First-principles data

| crystal | functional | remark | rate per path of hopping in the easiest direction (25 °C) [s⁻¹] | rate per path of hopping in the easiest direction (100 °C) [s⁻¹] | rate per path of hopping in the easiest direction (250 °C) [s⁻¹] | rate per path of hopping in the easiest direction (400 °C) [s⁻¹] |
|---|---|---|---|---|---|---|
| a single Cu adatom on Cu(111) with Sb in a quarter of its top layer | transition-state theory on PBEsol with r²SCAN+rVV10's prefactor | not checked against measurements; the added element's arrangement is assumed | 1.2e+07 | 1.4e+08 | 2.1e+09 | 9.7e+09 |
| a single Co adatom on Ru(0001) with Mn in a quarter of its top layer | transition-state theory on RPBE with PBEsol's prefactor | not checked against measurements; the added element's arrangement is assumed | 110000 | 3.6e+06 | 2e+08 | 1.8e+09 |
| lone Ru adatom on the Au-alloyed W(110) surface, with Au in 25% of top-layer sites | transition-state theory on PBEsol with r²SCAN+rVV10's prefactor | not checked against measurements; the adatom is metastable, as it's lower once it enters or rearranges the surface; the added element's arrangement is assumed | 1.1e-17 | 9.2e-12 | 5.1e-05 | 0.28 |
| lone Ru adatom on the Ga-alloyed Mo(110) surface, with Ga in 25% of top-layer sites | transition-state theory on PBEsol with r²SCAN+rVV10's prefactor | not checked against measurements; the added element's arrangement is assumed | 9.7e-06 | 0.028 | 240 | 37000 |